Neutral Br_I in PbCdBr₂I₂ (C2/m) (supercell of 36 atoms) was studied in r2SCAN+D3(BJ), where its mean outward displacement of first-shell atoms from the defect site equals -0.048 angstrom and its maximum change in position of a host atom equals 0.143 angstrom.
Neutral In_As in InGa₃As₂Sb₂ (C2) (supercell of 32 atoms) was studied in r2SCAN, where its mean outward displacement of first-shell atoms from the defect site equals 0.122 angstrom and its maximum change in position of a host atom equals 0.194 angstrom.
Neutral V_Zn (site 1 of 6) in Zn₆SSe₂Te₃ (P3m1) (supercell of 36 atoms) was studied in r2SCAN, where its mean outward displacement of first-shell atoms from the defect site equals -0.197 angstrom and its maximum change in position of a host atom equals 0.226 angstrom.
A neutral Mg vacancy in Mg2ZrO4 (C2/m) (42-atom cell) was studied in HSE06, where its mean outward displacement of first-shell atoms from the defect site equals 0.292 angstrom and its maximum change in position of a host atom equals 0.487 angstrom.
Within r2SCAN, neutral Al_Ga in Au₃GaAl₂ (P2₁/m) (supercell of 24 atoms) is found to have a mean outward displacement of first-shell atoms from the defect site of -0.021 angstrom and a maximum change in position of a host atom of 0.042 angstrom.
Within r2SCAN, a neutral F vacancy in Li2RhO2F (P-3m1) (54-atom cell) is found to have a mean outward displacement of first-shell atoms from the defect site of 0.232 angstrom and a maximum change in position of a host atom of 0.234 angstrom.
Neutral V_Zn in Cd₃ZnS₄ (Cc) (supercell of 32 atoms) was studied in r2SCAN, where its mean outward displacement of first-shell atoms from the defect site equals 0.082 angstrom and its maximum change in position of a host atom equals 0.161 angstrom.
Neutral Zn_Bi (site 1 of 2) in Sr₈ZnBi₅ (I4̄) (supercell of 28 atoms) was studied in r2SCAN, where its mean outward displacement of first-shell atoms from the defect site equals 0.115 angstrom and its maximum change in position of a host atom equals 0.144 angstrom.
Within HSE06, a neutral Mn vacancy (9-fold site) in Ca2Mn2O2SSe (P1) (32-atom cell) is found to have a mean outward displacement of first-shell atoms from the defect site of 0.434 angstrom and a maximum change in position of a host atom of 0.511 angstrom.
Neutral Hf_In in Hf₂InN (R3m) (supercell of 28 atoms) was studied in r2SCAN, where its mean outward displacement of first-shell atoms from the defect site equals -0.017 angstrom and its maximum change in position of a host atom equals 0.082 angstrom.
Neutral Vac_Ga (site 2 of 2) in V₁₂AuGa₃ (Pmmm) (supercell of 32 atoms) was studied in r2SCAN, where its mean outward displacement of first-shell atoms from the defect site equals 0.023 angstrom and its maximum change in position of a host atom equals 0.132 angstrom.
Within r2SCAN+D3(BJ), neutral V_Cu in CaCu₂Sb₂O₄Se₂ (I4/mmm) (supercell of 44 atoms) is found to have a mean outward displacement of first-shell atoms from the defect site of -0.051 angstrom and a maximum change in position of a host atom of 0.104 angstrom.
Neutral V_Se in Cr₅Te₆Se₂ (C2/m) (supercell of 26 atoms) was studied in r2SCAN, where its mean outward displacement of first-shell atoms from the defect site equals 0.141 angstrom and its maximum change in position of a host atom equals 0.146 angstrom.
A neutral Ir vacancy (next to 8 Al and 2 Cu) in Ir2PtCuAl8 (P422) (24-atom cell) was studied in r2SCAN, where its mean outward displacement of first-shell atoms from the defect site equals -0.036 angstrom and its maximum change in position of a host atom equals 0.072 angstrom.
Neutral V_Ru in Cs₂RuCl₂Br₄ (I4/mmm) (supercell of 36 atoms) was studied in PBEsol, where its mean outward displacement of first-shell atoms from the defect site equals -0.029 angstrom and its maximum change in position of a host atom equals 0.631 angstrom.
Within r2SCAN, neutral V_S (next to 6 Y) in Y₄ScS₅ (I4/mmm) (supercell of 50 atoms) is found to have a mean outward displacement of first-shell atoms from the defect site of -0.013 angstrom and a maximum change in position of a host atom of 0.044 angstrom.